First-principles data

According to PET-OMat-S (machine-learned potential), a substitutional arsenic impurity at the silicon site (As_{Si}) (8-fold site) in Pd6BaSi4 (P-6m2) (1 in every 12 substituted) has a ΔE_sub of 0.3 eV.

At the r²SCAN+rVV10 level, a neutral vanadium-site vacancy (v_{V}) in Al8V4Sc (I4/mmm) (26-atom supercell, referenced to the pure elements) shows a formation energy of 2.1 eV.

According to DFT-HSE06, the (11-20) surface of KCd2Zn2As3 (R-3m) (8.4 Å film) has an E_vac − E_VBM of 4.4 eV.

According to DFT-r2SCAN, the (001) surface of Pt4Rh3Cr2 (C2/m) (slab thickness = 7.6 Å) (remark: not the ground state; doubtful) has an average nearest-neighbor distance of 2.632 Å, a slab thickness d between the centres of the outermost atoms of 6.615 Å and a shortest interatomic distance of 2.601 Å.

At the DFT-HSE06 level, the (100) surface of VPd5Au2 (I4/mmm) (7.9 Å film) shows a magnetic moment per atom of 0.2 μ_B/atom.

According to MACE-MPA-0 (machine-learned potential), GaFeZr4 (P4/mcc) has a formation energy from the elements of -0.3 eV per atom.

At the DFT-HSE06 level, the (001) surface of ScPd4Au5 (P-1) (6.1 Å film) shows a calculated VBM–CBM gap of 0.0 eV.

At the DFT-PBEsol level, Zn4Au2EuSrGe2 (Amm2) shows a magnetic moment per atom of 0.7 μ_B/atom.

At the DFT-r2SCAN level, Be substituting for Zn in ZnAl2O4 spinel (Fd-3m) (1 in 8) shows a ΔE_sub of -1.8 eV.

According to DFT-r2SCAN, CdPbAsSb (Cc) has an average distance d_avg from Pb to the 4 nearest atoms of 2.826 Å.

According to DFT-HSE06, a substitutional nickel impurity at the aluminum site (Ni_{Al}) in Rh2O3(II)-type Al2O3 (1 in every 16 substituted) has a lattice constant a of 7.043 Å, a b of 4.787 Å, a unit-cell edge length c of 4.922 Å, an average distance from the dopant site to its 6 nearest neighbors of 1.954 Å and an atomic volume change ΔΩ/Ω_0 of 0.314 %.

At the PET-OMat-S (machine-learned potential) level, a neutral potassium-site vacancy (V_{K}) in GaKSb4 (Pnma) (48-atom supercell, referenced to the pure elements) shows a formation energy of 1.6 eV.

At the DFT-PBEsol level, the (100) surface of BaMgAg (I4/mmm) (9.4 Å film) shows a work function φ of 2.7 eV.

At the DFT-r2SCAN level, the (10-10) surface of Ga2Ni3Mn (P-3m1) (slab thickness = 14.0 Å) shows a work function φ of 4.7 eV.

At the DFT-r2SCAN level, a neutral bromine-site vacancy (V_{Br}) in HgLi2Br4 (P-42m) (28-atom supercell, referenced to the pure elements) shows a formation energy of 2.6 eV.

According to vdW-DF3-opt1, the (010) surface of AuBa2N2 (C2/c) (slab thickness = 8.5 Å) has an electronic density of states near the Fermi level (within about 0.2 eV) of 0.597 states/eV per atom.

According to DFT-PBEsol, the (010) surface of BiCuCa (Pnma) (slab thickness = 9.2 Å) has a work function φ of 3.5 eV.

At the WC level, Li3Cu4 (C2/m) shows an electronic density of states near the Fermi level (within about 0.4 eV) of 0.293 states/eV per atom.

At the rev-vdW-DF2 level, Sn2ZnPdSr (P4/nmm) shows an electronic density of states near the Fermi level (within about 0.2 eV) of 0.406 states/eV per atom.

According to DFT-r2SCAN, a substitutional yttrium impurity at the gadolinium site (Y_{Gd}) (site 2 of 2) in hexagonal InGdO3 (1 in every 6 substituted) has a net spin magnetisation per cell of 35 μ_B and a maximum local spin moment of 6.931 μ_B.

According to DFT-PBEsol, a (100)-oriented film of ZnAu2Ca2 (ca. 11 Å thick, in the ordered crystal's own setting, outermost Ca sites occupied by Y) (remark: doubtful) has an electronic density of states near the Fermi level (within about 0.2 eV) of 0.614 states/eV per atom.

According to DFT (LDA), a substitutional silicon impurity at the aluminum site (Si_{Al}) (next to 3 C) in Al8C3N4 (R-3m) (doped with 12.5% silicon) has an electronic density of states near the Fermi level (within about 0.4 eV) of 0.135 states/eV per atom.

According to DFT-HSE06, Mo3Ta4 (P6/mmm) has a calculated VBM–CBM gap of 0.0 eV.

According to DFT-r2SCAN, a substitutional gallium impurity at the titanium site (Ga_{Ti}) in Ti3Se4 (P63/m) (doped with 16.7% gallium) has an electronic density of states near the Fermi level (within about 0.4 eV) of 0.610 states/eV per atom.

According to DFT (LDA), a freestanding sheet of PtSSe (C2/m) (3L) has an E_vac − E_VBM of 5.5 eV.

According to r²SCAN+SOC, a substitutional gallium impurity at the zinc site (Ga_{Zn}) in ZnSr4 (I4/mmm) (1 in every 5 substituted) has a ΔE_sub of -0.6 eV.

At the DFT (LDA) level, Al2PtBa2 (R-3m) (remark: doubtful: it includes the strain energy of another functional's geometry) shows a formation energy from the elements of -0.5 eV per atom.

At the SevenNet-0 (machine-learned potential) level, Zn7Hf6 (R-3m) shows a Hill-averaged shear modulus G_H of 25.88 GPa, a Hill Young's modulus E_H of 71.35 GPa, a C11 of 146.4 GPa, a C12 of 95.18 GPa, a C13 of 73.10 GPa and a C33 of 118.9 GPa.

At the DFT-PBEsol level, the (100) surface of CoTiGe2 (P4/nmm) (slab thickness = 9.2 Å) shows an electronic density of states near the Fermi level (within about 0.2 eV) of 0.609 states/eV per atom.

At the DFT-HSE06 level, the (100) surface of Ag2Au (Immm) (slab thickness = 8.5 Å) shows a calculated VBM–CBM gap of 0.0 eV.

At the DFT-r2SCAN level, a substitutional platinum impurity at the zirconium site (Pt_{Zr}) in Ruddlesden-Popper ZrBa2O4 (1 in every 5 substituted) shows a ΔE_sub of 8.8 eV.

According to DFT-PBEsol, a neutral indium-site vacancy (V_{In}) (site 6 of 6) in In6P2As3Sb (P1) (24-atom supercell, referenced to the pure elements) has a formation energy of 3.1 eV.